## Al(CH3)3I* + Cu* → Al(CH3)2I* + Cu(CH3)* on θ-CuAl2(101) with mixed Al/Cu termination
rev-vdW-DF2 results
remark: this method missed its lab check; the saddle is only one stage's, and another may be higher; DFT didn't follow the whole path
barrier height from the separately adsorbed reactants: 0.53 eV

## reaction Ru(acac)2(CO)2* + O* → Ru(CH3C(O)CHC(CH2)O)(acac)(CO)2* + OH* on Ru(10-15) precovered with 5.9 O per nm², 1.69 nm² cell, acac: acetylacetonate
optB88-vdW//rev-vdW-DF2 results
remark: the same calculation in rev-vdW-DF2 missed its lab check on clean surfaces' barriers; the layer rearranges into a higher form than its reference, and a lower one may exist; the search may have missed a lower arrangement of the layer
barrier height from the separately adsorbed reactants: 1.49 eV

## Ir(acac)2(ads) + O(ads) → Ir(acac)(ads) + CH3C(O)2CHC(CH3)O(ads) on Ir(100), acac: acetylacetonate
r2SCAN+rVV10//rev-vdW-DF2 results
remark: the same calculation in rev-vdW-DF2 missed its lab check; the saddle is only one stage's, and another may be higher; the barrier may be too low, as DFT didn't follow the whole path; the barrier may be far too high, as the path may not begin at the reactant's lowest pose; DFT didn't follow the whole path; the saddle is mainly another motion than the bond's breaking
barrier height from the separately adsorbed reactants: 1.29 eV

## reaction Al(CH3)3Cl* + ZrCpCl2* → Zr(CH3)CpCl2* + Al(CH3)2Cl* on Al-terminated D023-ZrAl3(110)
rev-vdW-DF2 results
remark: this method missed its lab check
barrier height from the separately adsorbed reactants: 1.03 eV

## Langmuir–Hinshelwood step WOCl4* + Si* → WOCl3* + SiCl* on Si-precovered (14.5 Si per nm²), Si-terminated tetragonal WSi2(112), cell cross-section 1.24 nm^2
optB88-vdW//rev-vdW-DF2 results
remark: the same calculation in rev-vdW-DF2 missed its lab check on clean surfaces' barriers; the surface itself rearranges; the layer rearranges into a lower form than its reference; the search may have missed a lower arrangement of the layer; only an estimate, as no saddle converged
barrier height from the separately adsorbed reactants: 0.57 eV
reverse reaction barrier with respect to separately adsorbed products: 1.61 eV

## the reaction NH* + O* → OH* + N* on Si/Ti-terminated Ti5Si3(0001)
optB88-vdW//rev-vdW-DF2 results
remark: the same calculation in rev-vdW-DF2 missed its lab check; the program warned about an electronic state; an adsorbed atom has sunk below the surface; a much lower path may exist
barrier height from the separately adsorbed reactants: 3.48 eV

## surface reaction MoCl4* + SiCl3* ⟶ MoCl3* + SiCl4* on the Si-terminated Mo5Si3(110) slab
r2SCAN+rVV10//rev-vdW-DF2 results
remark: the same calculation in rev-vdW-DF2 missed its lab check; a bond is so stretched that an adsorbate may be little more than its pieces; close to its periodic image, so may depend on the cell's size; the barrier may be far too high, as the path may not begin at the reactant's lowest pose; the path's real top is probably higher; only an estimate, as no saddle converged
barrier height from the separately adsorbed reactants: 2.07 eV

## the reaction MoO2Br2* + SiCl3* → MoO2Br* + SiBrCl3* on Mo/Si-terminated tetragonal MoSi2(110)
optB88-vdW//rev-vdW-DF2 results
remark: the same calculation in rev-vdW-DF2 missed its lab check
barrier height from the separately adsorbed reactants: 0.70 eV